Task: estimate the PBE+D3(BJ) result for MoWSe3Te (P3m1).
Answer: unit cell dimension a 3.328 Å and unit-cell parameter c 25.93 Å

Q: What does SevenNet-l3i5+D3(BJ) (machine-learned potential) give for an isolated sheet of PtSn2SSe5 (Cm) (1 layer)?
A: The cleavage energy Ecl is 0.42 J/m^2.

Task: estimate the DFT-PBE result for LuLa3O6 (R-3).
Answer: E_form -3.53 eV atom⁻¹

Q: What does DFT-PBEsol give for a (100) surface slab of NaHS (about 11 Å thick (on the ordered crystal's own axes), with Ag for the outermost Na)?
A: The out-of-plane distance between the outermost atoms is 9.352 Å and the nearest-neighbor distance between a substituted site and the rest of the film is 2.453 Å.

Task: estimate the DFT-PBEsol result for the (010) surface of Li5AlO4 (Pmmn) (12.8 Å film).
Answer: ionisation energy 4.94 eV

Q: What does DFT-PBE give for AlAg(11-20) (P-6m2) (7.4 Å film) (remark: doubtful)?
A: The N(E) within ~0.2 eV of EF is 0.311 states/eV per atom.

Q: What does DFT (r2SCAN) give for RuRh (C2/m)?
A: The cell volume per atom is 13.7 A^3/atom.

Task: estimate the PET-OMAD-S+D3(BJ) (machine-learned potential) result for β-Sn3N4(0001) (P63/m) (3.5 Å film).
Answer: surface formation energy 1.14 J/m^2

Task: estimate the LDA (VWN) result for Sn4Pt(001) (Ccce) (13.1 Å film).
Answer: N(E) within ~0.2 eV of EF 0.493 states/eV per atom

Task: estimate the r2SCAN+D4 result for the (100) surface of SrCu2Sb2 (P4/nmm) (9.0 Å film).
Answer: work function Φ 4.08 eV

Q: What does DFT-PBE give for MnP-type PtSi(100) (8.4 Å film) (remark: doubtful: it includes the strain energy of another functional's geometry)?
A: The surface formation energy is 1.49 J/m^2.

Q: What does rev-vdW-DF2 give for Co_Mn in H2MnO2 (C2/m) (1 in 6)?
A: The computed largest eigenvalue gap in the neighborhood of the Fermi level is 0.554 eV and the computed E_gap (HOMO-LUMO) is 0.151 eV.

Q: What does DFT (LDA) give for Cd_Mg^0 in Sn2CdMgO6 (R3) (40-atom cell)?
A: The computed largest eigenvalue gap in the neighborhood of the Fermi level is 1.579 eV and the computed E_gap (HOMO-LUMO) is 1.579 eV.

Task: estimate the PBE+D3(BJ) result for CSi3(11-20) (P3m1) (6.8 Å film).
Answer: ionisation energy 4.69 eV

Q: What does DFT-PBEsol give for cubic Bi2Pt(001) (10.1 Å film)?
A: The N(E) within ~0.2 eV of EF is 0.435 states/eV per atom.

Task: estimate the DFT (r2SCAN) result for C40 Sn2Hf(0001) (10.1 Å film) (remark: doubtful: it includes the strain energy of another functional's geometry).
Answer: surface formation energy 1.28 J/m^2